{"formula": "HfMnB4", "sg": "Pbam", "xc": "r2SCAN", "nearest neighbours (B–B) [Å]": 1.70, "nearest neighbours (Mn–B) [Å]": 2.17, "nearest neighbours (Hf–B) [Å]": 2.47}
{"formula": "BaMgPtAg", "sg": "R3m, rhombohedral", "xc": "r2SCAN", "nearest neighbours (Mg–Pt) [Å]": 2.70, "nearest neighbours (Mg–Ag) [Å]": 2.78, "nearest neighbours (Ba–Ag) [Å]": 3.34}
{"formula": "CsSr₂PuO₅", "sg": "Immm, orthorhombic", "xc": "r2SCAN+U", "nearest neighbours (Pu–O) [Å]": 2.12, "nearest neighbours (Sr–O) [Å]": 2.44, "nearest neighbours (Cs–O) [Å]": 3.24}
{"formula": "LiNpSn2Br8", "sg": "P2/m", "xc": "r2SCAN+U", "nearest neighbours (Li–Br) [Å]": 2.73, "nearest neighbours (Sn–Br) [Å]": 2.84, "nearest neighbours (Np–Br) [Å]": 2.90}
{"formula": "RbCuTeBr₆", "sg": "C2, monoclinic", "xc": "r2SCAN+rVV10", "nearest neighbours (Cu–Br) [Å]": 2.38, "nearest neighbours (Te–Br) [Å]": 2.69, "nearest neighbours (Rb–Br) [Å]": 3.40}
{"formula": "Co₇Ni₃", "sg": "Amm2, orthorhombic", "xc": "r2SCAN", "nearest neighbours (Co–Ni) [Å]": 2.44, "nearest neighbours (Ni–Ni) [Å]": 2.44, "nearest neighbours (Co–Co) [Å]": 2.45}
{"formula": "Li₄CrReO₆", "sg": "C2, monoclinic", "xc": "r2SCAN+U", "nearest neighbours (Re–O) [Å]": 1.94, "nearest neighbours (Cr–O) [Å]": 1.99, "nearest neighbours (Li–O) [Å]": 2.04}
{"formula": "WCr4Al", "sg": "F-43m", "xc": "r2SCAN", "nearest neighbours (Cr–Cr) [Å]": 2.37, "nearest neighbours (Cr–Al) [Å]": 2.79, "nearest neighbours (W–Cr) [Å]": 2.79}
{"formula": "SrCaTe2", "sg": "P4/mmm", "xc": "r2SCAN+rVV10", "nearest neighbours (Ca–Te) [Å]": 3.26, "nearest neighbours (Sr–Te) [Å]": 3.26}
{"formula": "AcAg₂F₆", "sg": "C2/m, monoclinic", "xc": "r2SCAN", "nearest neighbours (Ag–F) [Å]": 2.14, "nearest neighbours (Ac–F) [Å]": 2.59}
{"formula": "Ag5In2Sn", "sg": "I4/mmm", "xc": "r2SCAN", "nearest neighbours (Ag–Ag) [Å]": 2.97, "nearest neighbours (Ag–In) [Å]": 2.97, "nearest neighbours (Ag–Sn) [Å]": 2.97}
{"formula": "BaAg₂Au", "sg": "R3̄m, rhombohedral", "xc": "r2SCAN", "nearest neighbours (Ag–Au) [Å]": 2.80, "nearest neighbours (Ba–Ag) [Å]": 3.28}